Q: What does HSE06 ΔSCF give for a Si atom (bonded to 1 O at 1.63 Å, 1 F at 1.77 Å and 2 Si at 2.32 Å; bonded to the added F; 1.1 Å into the Si from the interface) at a regular Si-Si bond with added F (charge +1; 0.2 Å into the amorphous SiO2 from the interface) in a stack of SiO2/Si(001) interface (remark: atoms' shifts narrowly missed their lab check; one small model of the interface; the frozen core made Si's shifts 12% too large in test molecules)?
A: The Si 2p binding energy minus its mean over interior atoms of the silicon without the defect is 2.97 eV.

Q: What does PBEsol ΔSCF on r2SCAN geometries give for a Si atom (bonded to 2 O at 1.66 to 1.76 Å, 1 N at 1.93 Å and 1 Ti at 2.56 Å; 2.9 Å from the defect's centre; 2.0 Å into the amorphous SiO2 from the electrode's outer plane) at H on O's site (2.0 Å into the amorphous SiO2 from the electrode's outer plane) in a stack of a-SiO2 between two TiN(001) contacts (1.7 extra O/nm²) (remark: atoms' shifts narrowly missed their lab check; one small model of the interface; the frozen core made Si's shifts 12% too large in test molecules)?
A: The Si 2p core-level shift relative to the same atom in the defect-free structure is -1.39 eV, the initial-state Si 2p binding energy shift relative to the same atom in the defect-free structure is -0.73 eV and the final-state contribution to the Si 2p core-level shift relative to the same atom without the defect is -0.66 eV.

Task: estimate the PBEsol ΔSCF on HSE06 geometries result for a Si atom (bonded to 3 O at 1.58 to 1.62 Å and 1 F at 1.70 Å; bonded to the added F; 0.2 Å into the amorphous Al2O3 from the interface) at an O vacancy with added 2 F (charge 0; 0.2 Å into the amorphous Al2O3 from the interface) in a stack of amorphous SiO2 capped with amorphous Al2O3 (remark: atoms' shifts narrowly missed their lab check; one small model of the interface; the frozen core made Si's shifts 12% too large in test molecules; includes this model's interface dipole).
Answer: Si 2p chemical shift from the average binding energy in the bulk-like region of the amorphous SiO2 in the absence of the defect 0.42 eV, initial-state component of the Si 2p binding-energy shift, referenced to the average peak position inside the pristine a-SiO2 0.57 eV and screening contribution to the Si 2p binding-energy shift with respect to the average inside the a-SiO2 without the defect -0.15 eV

Task: estimate the HSE06 ΔSCF result for a Si atom (bonded to 1 O at 1.68 Å and 3 Si at 2.39 to 2.49 Å; 1.3 Å from the defect's centre; 0.3 Å into the Si from the Si/SiO2 interface at the channel's upper face) at an O vacancy (charge 0; 0.1 Å into the amorphous SiO2 from the Si/SiO2 interface at the channel's upper face) in a stack of film of Hf0.5Zr0.5O2 on SiO2-covered Si(001) (remark: atoms' shifts narrowly missed their lab check; one small model of the interface; the frozen core made Si's shifts 12% too large in test molecules).
Answer: Si 2p binding energy minus its mean over interior atoms of the silicon without the defect 1.36 eV

Q: What does PBEsol ΔSCF on HSE06 geometries give for a Si atom (bonded to 1 H at 1.60 Å, 2 O at 1.67 to 1.75 Å and 2 Si at 2.32 to 2.38 Å; bonded to the added H; 0.5 Å into the Si from the Si/SiO2 interface at the channel's upper face) at interstitial H (charge -1; 0.9 Å into the Si from the Si/SiO2 interface at the channel's upper face) in a stack of film of HfO2 on SiO2-covered Si(001) (remark: atoms' shifts narrowly missed their lab check; one small model of the interface; the frozen core made Si's shifts 12% too large in test molecules)?
A: The Si 2p core-level shift relative to the same atom in the defect-free structure is -1.03 eV, the initial-state Si 2p binding energy shift relative to the same atom in the defect-free structure is -0.90 eV and the final-state contribution to the Si 2p core-level shift relative to the same atom without the defect is -0.13 eV.

Q: What does PBEsol ΔSCF on HSE06 geometries give for a Si atom (bonded to 3 C at 1.87 to 1.88 Å and 1 Si at 2.17 Å; bonded to the added Si; 1.9 Å into the 4H-SiC from the interface) at Si on C's site (charge 0; 3.7 Å into the 4H-SiC from the interface) in a stack of SiO2 on (11-20)-oriented SiC (4H polytype) (remark: atoms' shifts narrowly missed their lab check; one small model of the interface; the frozen core made Si's shifts 12% too large in test molecules)?
A: The Si 2p XPS peak shift toward higher binding energy relative to the mean line inside defect-free 4H-SiC is -0.65 eV, the initial-state contribution to the Si 2p core-level shift relative to the mean line position inside defect-free 4H-SiC is -0.54 eV and the Si 2p final-state shift with respect to the mean line in the interior of pristine 4H-SiC is -0.11 eV.

Task: estimate the PBEsol ΔSCF on HSE06 geometries result for a Si atom (bonded to 3 O at 1.59 to 1.63 Å and 1 N at 1.72 Å; 3.0 Å from the defect's centre; 0.9 Å into the amorphous Si4O5N2 from the interface) at an N vacancy (charge 0; spin moment 1 μB; 3.0 Å into the amorphous Si4O5N2 from the interface) in a stack of Si4O5N2/Si(001) interface (remark: atoms' shifts narrowly missed their lab check; one small model of the interface; the mean of any spin-split line; atoms move off their sites; the frozen core made Si's shifts 12% too large in test molecules).
Answer: Si 2p core-level shift relative to the same atom in the defect-free structure 0.35 eV

Task: estimate the HSE06 ΔSCF result for a Si atom (bonded to 1 H at 1.49 Å, 1 O at 1.68 Å, 1 Si at 2.34 Å and 1 Ge at 2.42 Å; bonded to the added H; 0.3 Å into the Si0.75Ge0.25 from the Si0.75Ge0.25/SiO2 interface at the channel's upper face) at an O vacancy with added H and OH (charge 0; 0.2 Å into the amorphous SiO2 from the Si0.75Ge0.25/SiO2 interface at the channel's upper face) in a stack of HfO2/SiO2 on Si0.75Ge0.25(001) strained to Si (remark: atoms' shifts narrowly missed their lab check; one small model of the interface; the alloy is an ordered stand-in; the frozen core made Si's shifts 12% too large in test molecules).
Answer: Si 2p core-level shift relative to the same atom in the defect-free structure -0.72 eV

Task: estimate the r2SCAN ΔSCF on HSE06 geometries result for a Si atom (bonded to 1 F at 1.60 Å, 1 O at 1.65 Å, 1 Si at 2.32 Å and 1 Ge at 2.33 Å; bonded to the added F; 0.8 Å into the Si0.5Ge0.5 from the Si0.5Ge0.5/SiO2 interface at the channel's upper face) at a Si dangling bond (backed by one Ge, one O and one Si) with added F (charge 0; 0.2 Å into the Si0.5Ge0.5 from the Si0.5Ge0.5/SiO2 interface at the channel's upper face) in a stack of HfO2/SiO2 on (001) Si0.5Ge0.5 coherently strained to silicon (remark: atoms' shifts narrowly missed their lab check; one small model of the interface; the alloy is an ordered stand-in; the frozen core made Si's shifts 12% too large in test molecules).
Answer: Si 2p core-level shift relative to the same atom in the defect-free structure 0.91 eV

Task: estimate the PBEsol ΔSCF on HSE06 geometries result for a Si atom (bonded to 4 O at 1.59 to 1.68 Å; 2.8 Å from the defect's centre; 3.6 Å into the amorphous SiO2 from the interface) at an O vacancy (charge +2; 2.9 Å into the amorphous SiO2 from the interface) in a stack of amorphous SiO2 on amorphous InGaZnO4 (model 2) (remark: atoms' shifts narrowly missed their lab check; one small model of the interface; includes a wider rearrangement of the stack; atoms move off their sites; the frozen core made Si's shifts 12% too large in test molecules).
Answer: Si 2p chemical shift from the average binding energy in the bulk-like region of the amorphous SiO2 in the absence of the defect 0.89 eV, initial-state component of the Si 2p binding-energy shift, referenced to the average peak position inside the pristine a-SiO2 1.09 eV and screening contribution to the Si 2p binding-energy shift with respect to the average inside the a-SiO2 without the defect -0.20 eV

Task: estimate the HSE06 ΔSCF on r2SCAN geometries result for the complex formed by Cd on the Ga site and Si on the Ga site in cubic GaP (charge 0, atom: Si with 4 P at 2.24 to 2.29 Å, part of the defect) (remark: such values missed their lab check; one k-point can split like atoms by about 0.3 eV; the frozen core may make Si's shifts 10 to 20% too large).
Answer: Si 2p XPS chemical shift vs. Si on the Ga site (q = +1) -0.35 eV

Task: estimate the r2SCAN ΔSCF on HSE06 geometries result for a Si atom (bonded to 3 O at 1.63 to 1.65 Å and 1 Si at 2.52 Å; 1.3 Å from the defect's centre; 4.7 Å into the amorphous SiO2 from the interface) at an O vacancy (charge 0; 5.6 Å into the amorphous SiO2 from the interface) in a stack of SiO2 on strained Si0.75Ge0.25(001) lattice-matched in plane to Si (remark: atoms' shifts narrowly missed their lab check; one small model of the interface; the alloy is an ordered stand-in; the frozen core made Si's shifts 12% too large in test molecules; includes this model's interface dipole).
Answer: Si 2p XPS peak shift towards higher binding energy from the mean peak position inside defect-free Si0.75Ge0.25 3.60 eV

Q: What does PBEsol ΔSCF on HSE06 geometries give for a Si atom (bonded to 4 Si at 2.34 to 2.36 Å; 3.9 Å from the defect's centre; 3.4 Å into the Si from the interface) at a Si vacancy (charge 0; 3.4 Å into the Si from the interface) in a stack of pseudomorphic Si0.5Ge0.5 on Si(001) (remark: atoms' shifts narrowly missed their lab check; one small model of the interface; the frozen core made Si's shifts 12% too large in test molecules; includes this model's interface dipole)?
A: The Si 2p XPS peak shift towards higher binding energy from the mean peak position inside defect-free Si0.5Ge0.5 is -0.19 eV, the initial-state component of the Si 2p binding-energy shift, referenced to the average peak position inside the pristine Si0.5Ge0.5 is -0.18 eV and the Si 2p CLS, final-state term (zero at the mean line inside defect-free Si0.5Ge0.5) is -0.01 eV.

Q: What does r2SCAN ΔSCF give for Li on Al's site next to Si on Al's site in wurtzite AlN in P63mc (charge -1, atom: Si with 4 N at 1.70 to 1.80 Å, part of the defect) (remark: such values missed their lab check; the frozen core may make Si's shifts 10 to 20% too large)?
A: The Si 2p XPS chemical shift vs. Si on the Al site (q = +1) is -1.22 eV, the initial-state term of ΔEB(Si 2p) (reference: Si on the Al site, defect charge +1) is -1.23 eV and the final-state contribution to the Si 2p core-level shift relative to Si on the Al site in charge state +1 is 0.01 eV.

Q: What does HSE06 ΔSCF give for a Si atom (bonded to 4 O at 1.56 to 1.79 Å; 3.5 Å from the defect's centre; 2.9 Å into the amorphous SiO2 from the interface) at an O vacancy (charge +2; 3.4 Å into the amorphous SiO2 from the interface) in a stack of amorphous SiO2 with a monoclinic HfO2(001) overlayer (remark: atoms' shifts narrowly missed their lab check; one small model of the interface; atoms move off their sites; the frozen core made Si's shifts 12% too large in test molecules)?
A: The Si 2p core-level shift relative to the same atom in the defect-free structure is 1.10 eV.

Q: What does HSE06 ΔSCF give for a Si atom (bonded to 2 O at 1.70 to 1.80 Å and 2 Si at 2.41 to 2.44 Å; 0.0 Å from the defect's centre; 0.1 Å into the Si from the interface) at a Si dangling bond (backed by two Si and one O) (charge +1; 0.1 Å into the Si from the interface) in a stack of Al2O3/Si(001) interface (remark: atoms' shifts narrowly missed their lab check; one small model of the interface; the frozen core made Si's shifts 12% too large in test molecules)?
A: The Si 2p core-level shift relative to the same atom in the defect-free structure is 2.03 eV.

Q: What does HSE06 ΔSCF give for a Si atom (bonded to 1 O at 1.68 Å, 1 Ge at 2.40 Å and 1 Si at 2.41 Å; 1.4 Å from the defect's centre; 0.6 Å into the Si0.5Ge0.5 from the interface) at an O vacancy (charge 0; 0.2 Å into the Si0.5Ge0.5 from the interface) in a stack of SiO2 on strained Si0.5Ge0.5(001) lattice-matched in plane to Si (remark: atoms' shifts narrowly missed their lab check; one small model of the interface; the alloy is an ordered stand-in; the frozen core made Si's shifts 12% too large in test molecules)?
A: The Si 2p core-level shift relative to the same atom in the defect-free structure is -0.66 eV.

Q: What does HSE06 ΔSCF give for a Si atom (bonded to 2 O at 1.61 to 1.64 Å, 1 N at 1.70 Å and 1 Si at 2.42 Å; 1.3 Å from the defect's centre; 0.1 Å into the amorphous Si3N4 from the interface) at an O vacancy (charge -1; spin moment 1 μB; 0.3 Å into the amorphous Si3N4 from the interface) in a stack of SiO2/Si3N4 stack (remark: atoms' shifts narrowly missed their lab check; one small model of the interface; the mean of any spin-split line; the carrier is trapped on other atoms nearby; the frozen core made Si's shifts 12% too large in test molecules)?
A: The Si 2p chemical shift from the average binding energy in the bulk-like region of the amorphous Si3N4 in the absence of the defect is -0.59 eV.

Q: What does HSE06 ΔSCF on HSE06+D3(BJ) geometries give for a Si atom (bonded to 3 O at 1.61 to 1.66 Å and 1 Si at 2.35 Å; 1.3 Å from the defect's centre; 2.0 Å into the amorphous SiO2 from the interface) at an O vacancy (charge 0; 1.8 Å into the amorphous SiO2 from the interface) in a stack of a-SiO2/ML-MoS2 (remark: atoms' shifts narrowly missed their lab check; one small model of the interface; the frozen core made Si's shifts 12% too large in test molecules)?
A: The Si 2p core-level shift relative to the same atom in the defect-free structure is -0.81 eV.

Q: What does HSE06 ΔSCF give for a Si atom (bonded to 1 O at 1.72 Å and 2 Si at 2.40 to 2.42 Å; 2.1 Å from the defect's centre; 0.3 Å into the Si from the interface) at an O vacancy with added 2 H (charge +2; 1.4 Å into the amorphous HfO2 from the interface) in a stack of HfO2/Si(001) interface (remark: atoms' shifts narrowly missed their lab check; one small model of the interface; the passivant doesn't stay bonded at the defect; the frozen core made Si's shifts 12% too large in test molecules)?
A: The Si 2p binding energy minus its mean over interior atoms of the silicon without the defect is 1.35 eV.

Q: What does PBEsol ΔSCF on r2SCAN geometries give for Si on Hf's site next to Ta on Hf's site in monoclinic HfO2 in P21/c (charge -1, atom: Si with 3 O at 1.75 to 1.81 Å, part of the defect) (remark: such values missed their lab check; the frozen core may make Si's shifts 10 to 20% too large)?
A: The Si 2p XPS chemical shift vs. Si on the Hf site (q = 0) is -2.87 eV.

Task: estimate the HSE06 ΔSCF on r2SCAN geometries result for Pt on Si's site next to S on Si's site in diamond cubic Si in Fd-3m (charge -2, atom: Si with 1 S at 2.10 Å, 2 Si at 2.34 to 2.35 Å and 1 Pt at 2.41 Å, 2.1 Å from the defect) (remark: such values missed their lab check; one k-point can split like atoms by about 0.3 eV; the frozen core may make Si's shifts 10 to 20% too large).
Answer: EB(Si 2p) − EB(Si 2p, perfect crystal) -0.39 eV